* alpha-quartz SiO2 [P3221], As on Si's site next to interstitial F, charge +1, spin 1/2, about C1 symmetry, nucleus: O with 1 As at 1.68 Å and 1 Si at 1.68 Å, 2.38 Å from the atom with the most spin: DD-PBE0 on HSE06 geometries ¹⁷O A_iso -2.51 MHz, ¹⁷O anisotropic hfi parameter (A∥ − a)/2 -6.76 MHz, e²qQ/h for ¹⁷O -9.66 MHz, atomic spin population (Voronoi partitioning) 0.031 electrons
* IGZO (InGaZnO4) [P2/m, monoclinic], N_O–v_Zn pair, Ga and Zn ordered in rows, charge -2, spin 1/2, on the O site with 2 Ga and 2 Zn at a mean 2.03 Å, about Cs symmetry, nucleus: O with 2 Ga at 1.82 Å and 1 Zn at 2.15 Å, 3.09 Å from the atom with the most spin: r2SCAN on HSE06 geometries (remark: in a test radical the isotropic part was over 25% off the all-electron value) ¹⁷O A_iso -3.27 MHz, ¹⁷O anisotropic hfi parameter (A∥ − a)/2 -1.70 MHz
* baddeleyite-type hafnia, C_O–N_O pair, charge +2, spin 1/2, on the O site with 3 Hf at a mean 2.08 Å and the O site with 3 Hf at a mean 2.08 Å, about C1 symmetry, nucleus: O with 4 Hf at 2.07 to 2.31 Å, 4.05 Å from the atom with the most spin: DFT-HSE06 ¹⁷O A_iso -6.86 MHz, ¹⁷O anisotropic hfi parameter (A∥ − a)/2 -2.43 MHz, e²qQ/h for ¹⁷O 0.81 MHz, quadrupolar asymmetry parameter η_Q 0.39, atomic spin population (Voronoi partitioning) 0.017 electrons, integrated s spin density inside the atomic PAW sphere 0.001 electrons
* alpha-aluminum oxide [R-3c, rhombohedral], Si_Al–v_Al pair, charge 0, spin 1, about C1 symmetry, nucleus: O with 3 Al at 1.77 to 1.85 Å, 3.11 Å from the atom with the most spin: DFT-HSE06 ¹⁷O A_iso -5.72 MHz, ¹⁷O anisotropic hfi parameter (A∥ − a)/2 -4.58 MHz, atomic spin population (Voronoi partitioning) 0.054 electrons, integrated s spin density inside the atomic PAW sphere 0.002 electrons, integrated p spin density inside the atomic PAW sphere 0.048 electrons